Simulation summary

ordered Zr0.5Ti0.5O2 (space group P-4m2), under 3 GPa
functional: GGA-PBEsol
volume: 10.2 A^3/atom

ScBi2AlO6 (space group R3)
functional: SevenNet-l3i5 (machine-learned potential)
volume: 13.4 A^3/atom

InCu2Sb (space group P-6m2)
functional: SevenNet-0 (machine-learned potential)
elastic constant C44: 19.18 GPa
Voigt-Reuss-Hill Poisson ratio ν_VRH: 0.403
polycrystalline longitudinal sound velocity: 3.507 km s⁻¹
S-wave velocity of the polycrystalline material: 1.414 km s⁻¹
ΘD (elastic): 177.6 K

Cd2Au (space group I4/mcm)
functional: LDA
remark: without LO-TO splitting
highest phonon wavenumber at q = 0 (without LO–TO splitting): 198 1/cm